Calculated properties

compound, symmetry, case, method, remark, result
BiPSe3, P21/m, -, r2SCAN, -, calculated smallest direct gap 0.782 eV
orthorhombic Ag3AlF8, C222, -, PET-MAD-S 1.6 (machine-learned potential), without LO-TO splitting, top optical phonon 628 cm⁻¹
triclinic C12H4F4Cl2O2, P-1, -, r2SCAN+D3(BJ)-ATM, doubtful, mean electron mass 2.67 electron masses
SiMnSe4, C2/m, -, HSE06, doubtful: it includes the strain energy of another functional's geometry, energy of formation -0.4 eV per atom
rhombohedral K2ScTlCl6, R3, "R3 ordering, 80% unlike pairs", r2SCAN, -, volume 31 Å³ per atom
monoclinic Pb3Sb2O8, C2/m, "+3% equibiaxial strain in (001), other strain components zero", r2SCAN+rVV10, -, mean distance to the nearest neighbour 2.036 Å; shortest distance from Sb to its first shell of neighbours 1.911 Å; longest distance from Sb to its first shell of neighbours 1.953 Å
cubic Fe4Ti3Si, Im-3m, under 5 GPa, mBEEF, -, density of states within about 0.2 eV of the Fermi level 0.095 states/eV per atom
tetragonal EuAgAl3, I4mm, -, r2SCAN, -, net moment 1.4 μB per atom